Simulation summary

Q: What does RPBE + transition-state theory with r2SCAN vibrations give for tetragonal W5Si3 (pentatungsten trisilicide) (space group I4/mcm) (0.2 at.% excess Si) (remark: the same calculation in r2SCAN missed its lab check on diffusion in compounds; leaves out a mechanism that could be faster; a lower path may exist)?
A: The Arrhenius activation energy at 300 °C of the net-transport (not tracer) diffusivity of W (in the basal plane) is 4.23 eV, the log10 of the net-transport (not tracer) diffusivity of W in cm²/s at 100 °C (in the basal plane) is -58.7, the log10 of the net-transport (not tracer) diffusivity of W in cm²/s at 300 °C (in the basal plane) is -38.7 and the log10 of the net-transport (not tracer) diffusivity of W in cm²/s at 400 °C (in the basal plane) is -33.2.